First-principles data

At the CCSD(T)//ωB97X-D3(BJ) level, the gas-phase dissociative ionization e⁻ + IrMe(CO)2 → IrMe(CO)⁺ + CO + 2 e⁻ (remark: not checked against measurements) shows a thermodynamic threshold energy at 0 K of 9.98 eV. According to r2SCAN-D4//ωB97X-D3(BJ), the gas-phase dissociative electron attachment e⁻ + TiCl2(NMe2)2 → TiCl(NMe2)2⁻ + Cl (remark: not checked against measurements; a ground state's spin is unsure) has a thermodynamic threshold energy at 0 K of 4.27 eV. At the ωB97M-V//ωB97X-D3(BJ) level, the reaction GeCl2(NH2)(g) + e⁻ → GeCl(NH2)⁺(g) + Cl(g) + 2e⁻ (remark: not checked against measurements) shows a thermodynamic threshold energy at 0 K of 11.40 eV. According to PBE0-D3(BJ)//ωB97X-D3(BJ), the reaction Mo(O)H(g) + e⁻ → MoH⁺(g) + O(g) + 2e⁻ (remark: not checked against measurements) has a thermodynamic threshold energy at 0 K of 13.33 eV. At the PBE0-D3(BJ)//ωB97X-D3(BJ) level, the gas-phase dissociative electron attachment e⁻ + SnMe3F → SnMe2F⁻ + CH3 (remark: not checked against measurements) shows a thermodynamic threshold energy at 0 K of 0.86 eV. According to PBE0-D3(BJ)//ωB97X-D3(BJ), the gas-phase dissociative ionization e⁻ + AsH2(NEtMe) → AsH(NEtMe)⁺ + H + 2 e⁻ (remark: not checked against measurements) has a thermodynamic threshold energy at 0 K of 9.41 eV. At the PBE0-D3(BJ)//ωB97X-D3(BJ) level, the gas-phase ion-pair formation e⁻ + MoO2MeCl → MoO2Me⁺ + Cl⁻ + e⁻ (remark: not checked against measurements) shows a thermodynamic threshold energy at 0 K of 9.57 eV. At the ωB97M-V//ωB97X-D3(BJ) level, the reaction NH2Br(g) + e⁻ → NHBr(g) + H⁻(g) (remark: not checked against measurements) shows a thermodynamic threshold energy at 0 K of 3.21 eV. According to r2SCAN-D4//ωB97X-D3(BJ), dissociative electron attachment to gas-phase Ti(GeH3)Cl3 forming GeH3⁻ and TiCl3 (remark: not checked against measurements) has a thermodynamic threshold energy at 0 K of 0.17 eV. At the ωB97M-V//ωB97X-D3(BJ) level, the H⁻ + BCl⁺ ion-pair channel of gas-phase BHCl under electron impact (remark: not checked against measurements) shows a thermodynamic threshold energy at 0 K of 11.77 eV. According to B2GP-PLYP-D3(BJ)//ωB97X-D3(BJ), electron-induced dipolar dissociation (DD) of an isolated CN molecule into N⁺ and C⁻ (parent molecule: cyano radical) (remark: not checked against measurements) has a thermodynamic threshold energy at 0 K of 20.78 eV. At the B2GP-PLYP-D3(BJ)//ωB97X-D3(BJ) level, the ion-pair process e⁻ + PtBr(CO) → [PtBr]⁻ + [CO]⁺ + e⁻ (gas phase) (remark: not checked against measurements; includes a large, rough spin-orbit shift) shows a thermodynamic threshold energy at 0 K of 14.35 eV. At the ωB97M-V//ωB97X-D3(BJ) level, the gas-phase dissociative ionization e⁻ + MgCl(OMe) → Mg(OMe)⁺ + Cl + 2 e⁻ (remark: not checked against measurements) shows a thermodynamic threshold energy at 0 K of 12.14 eV. At the PBE0-D3(BJ)//ωB97X-D3(BJ) level, the reaction GaHF(g) + e⁻ → GaF(g) + H⁻(g) (remark: not checked against measurements) shows a thermodynamic threshold energy at 0 K of 0.27 eV. At the B2GP-PLYP-D3(BJ)//ωB97X-D3(BJ) level, the gas-phase dissociative electron attachment e⁻ + RhCp(CO)(NMe3) → Rh(CO)(NMe3) + Cp⁻ (remark: not checked against measurements) shows a thermodynamic threshold energy at 0 K of 1.36 eV. According to r2SCAN-D4//ωB97X-D3(BJ), the gas-phase reaction e + Mo(CO)5(OH2) → CO⁺ + Mo(CO)4(OH2) + 2e (remark: not checked against measurements) has a thermodynamic threshold energy at 0 K of 15.42 eV.